Computed values

Compound & Case & Functional & Remark & Lowest unoccupied level of the slab (after the step, with any gaseous product gone, relative to vacuum) [eV] \\
\hline
α-cristobalite SiO$_2$(101) with a single-silanol surface concentration of 4.9 × 10¹⁴ cm⁻² & reaction Si-O-H* + SiMe3(NMe2) → Si-O-SiMe3* + HNMe2 (next cycle's ligand exchange; following O-H* + SiCl4 → O-SiCl3* + HCl and then O-SiCl3* + H2O → O-SiCl2(OH)* + HCl and then O-SiCl2(OH)* + H2O → O-SiCl(OH)2* + HCl and then O-SiCl(OH)2* + H2O → O-Si(OH)3* + HCl; the grafted Si is bonded to one O of the surface), simulation box cross-sectional area: 1.63 nm2 & HSE06-D3(BJ)//r2SCAN+rVV10 & - & -1.39 \\
otherwise clean AlN(10-10) & reaction NH3(g) + Cl* → NH2* + HCl(g) (exchange with a surface group; the molecule's H atom bonds to the surface group's Cl atom, and the rest of the molecule stays on the surface) at a surface Al atom, a neighbouring N bears H, 1.23 nm² cell & HSE06-D3(BJ)//r2SCAN+rVV10 & its k-points omit Γ, so the gap may be too wide & -2.19 \\
(000$\bar{1}$) face of 4H-SiC with one hydrogen atom bonded to every surface carbon atom & etch step (*Si)3CH + HF(g) → (*Si)3CF + H2(g) (HF replacing H), simulation box with 0.98 nm² in-plane area & HSE06-D3(BJ)//r2SCAN+rVV10 & on the hexagonally stacked one of this polytype's two terraces & -1.44 \\
Si(100)-(2×1):H (one H per dimer atom) & reaction Si-H* + Ga(NMe2)3 → Si-Ga(NMe2)2* + HNMe2 (ligand exchange on a hydrogen-ended surface), simulation box cross-sectional area: 1.18 nm2 & HSE06-D3(BJ)//r2SCAN+rVV10 & its k-points omit Γ, so the gap may be too wide & -3.16 \\
Ge(100)-(2×1):F with one F per dimer atom & etch step (*Ge)2(*GeF)GeF + MeOH(g) → (*Ge)2(*GeF)Ge(OCH3) + HF(g) (MeOH replacing F), simulation box with 1.28 nm² in-plane area & r2SCAN+rVV10 & its k-points omit Γ, so the gap may be too wide & -5.41 \\
otherwise clean GaP(110) & reaction H* + H* → H2(g) (recombinative desorption) at two bonded surface atoms (Ga-H and P-H), 1.25 nm² cell & HSE06-D3(BJ)//r2SCAN+rVV10 & its k-points omit Γ, so the gap may be too wide & -3.70 \\
2×1-reconstructed silicon (001) surface passivated with hydrogen & reaction GeH3(g) + H* → GeH4(g) (abstraction by a radical) at a surface Ge atom next to Si, simulation box cross-sectional area: 2.36 nm2 & r2SCAN+rVV10 & its k-points omit Γ, so the gap may be too wide & -4.08 \\
a-InGaZnO$_4$ surface with an areal OH density of 6.9 × 10¹⁴ cm⁻² & reaction OH* + MeOH → OMe* + H2O (surface group's replacement), simulation box cross-sectional area: 1.16 nm2 & HSE06-D3(BJ)//r2SCAN+rVV10 & one patch of a glass that a learned potential made & -3.63 \\
H-terminated In$_{0.5}$Ga$_{0.5}$P(001)-(2×2) & reaction Zn(C2H5)2(g) + H* → ZnC2H5* + C2H6(g) (exchange with a surface group; the molecule's C atom bonds to the surface group's H atom, and the rest of the molecule stays on the surface) at a surface P atom, one H per dimer, 1.28 nm² cell & HSE06-D3(BJ)//r2SCAN+rVV10 & its k-points omit Γ, so the gap may be too wide; one random arrangement of the alloy & -2.92 \\